First-principles data

r²SCAN run on low-temperature covellite (copper(II) sulphide), (010)-oriented surface, outermost layer Cu, subsurface S, 2 Cu and 4 S finished: surface energy γ = 0.49 J/m^2
r²SCAN run on URuSb2 (uranium ruthenium antimonide) in P4/nmm, tetragonal, (101)-oriented surface, outermost layer Sb, subsurface RuSb finished: surface energy γ = 1.00 J/m^2
r²SCAN run on hexagonal barium metatitanate in P6_3/mmc, hexagonal, (10-10)-oriented surface, outermost layer 2 O, subsurface Ba2Ti2O2 finished: surface energy γ = 1.26 J/m^2
r²SCAN run on Hf4TiC5 in I4/m, (001) surface, ending in Hf4TiC5 over Hf4TiC5 finished: surface energy γ = 1.82 J/m^2
r2SCAN+rVV10 run on Ba3Sb2O in Pbam, orthorhombic, (010)-oriented surface, outermost layer Ba, subsurface O finished: surface energy γ = 0.59 J/m^2
r2SCAN+rVV10 run on Sr2SnS4 in Ama2, (110) surface, ending in S over 3 S finished: surface energy γ = 0.47 J/m^2
r²SCAN run on Co2Si-type dinickel germanide, (101)-oriented surface, outermost layer Ge, subsurface Ni and 2 Ni finished: surface energy γ = 1.54 J/m^2
r²SCAN run on ZnNi(CN)4 (zinc nickel cyanide) in P4_2/mcm, tetragonal, (111)-oriented surface, outermost layer a half-occupied layer of Ni, subsurface ZnCN finished: surface energy γ = 0.65 J/m^2